DFT results

Q: What does GGA-PBEsol give for a neutral nitrogen-on-carbon antisite defect (N$_{C}$) (site 1 of 2) in Hf$_8$Al$_2$C$_3$N$_3$ (P-3m1, No. 164) (48-atom supercell)?
A: The density of states within about 0.4 eV of the Fermi energy is 0.264 states/eV per atom.

Task: estimate the GGA-PBEsol result for Ga$_7$FeN (I4mm, No. 107).
Answer: density of states within about 0.4 eV of the Fermi energy 0.560 states/eV per atom, DOS spin polarization near E$_F$ -33.04 % and largest single-site spin moment (m$_{max}$) 2.389 μB

Q: What does r2SCAN+SOC give for the (100) Au$_4$Si surface (C222$_1$, No. 20) (11.7 Å thick layer)?
A: The work function φ is 4.90 eV.

Task: estimate the r²SCAN result for a neutral V-on-Ti antisite (site 1 of 2) in Ti3VN4 (Cmmm) (32-atom cell).
Answer: density of states within about 0.4 eV of the Fermi energy 0.514 states/eV per atom